Compound	Case	Theory	Remark	Initial-state Ga 1s binding-energy shift (relative to its element's mean in the defect-free film) [eV]	Initial-state Ga 1s binding-energy shift (relative to the same atom without the defect) [eV]
am-InGaZnO4	Ga atom (bonded to 4 O; 3.44 Å from the defect) at an O vacancy holding two H (charge +2; as one H on metal and a hydroxyl; the missing O was bonded to 1 In, 1 Ga and 1 Zn; nearest metals Ga at 1.8 Å, In at 2.4 Å, Zn at 2.5 Å, Zn at 3.0 Å and Ga at 3.6 Å)	r²SCAN	not checked against measurements; a learned potential made the glass; without the cell's charged background, about 0.2 eV higher per unit of positive charge; with the core hole its sign may differ	0.03	0.16